Simulation summary

compound, symmetry, system, theory, remark, result
ordered Hf3Zr0.5Ti0.5N, No. 225, -, SevenNet-0 (machine-learned potential), -, GH 44.99 GPa; E_VRH 124.8 GPa; frequency of the highest optical mode at Γ in the computed cell 466.5 cm⁻¹; Hf3ZrN–Hf3TiN mixing energy (Pm-3m endmembers as reference) -0.059 meV per atom; Voigt-Reuss-Hill Poisson ratio ν_VRH 0.387; longitudinal sound velocity vl (polycrystalline) 4.699 km s⁻¹
PbO2, No. 62, "Pb-site Al, 1 of 8 replaced", HSE06 hybrid DFT, doubtful: it includes the strain energy of another functional's geometry, substitutional energy -2.48 eV
Mo3S3I, No. 148, "neutral missing I atom, 28 atoms/cell", HSE06 hybrid DFT, -, N(E) within ~0.4 eV of EF 0.436 states/eV per atom
PtPdSe4, No. 12, -, r2SCAN+D3(BJ), -, heat of formation -0.36 eV/atom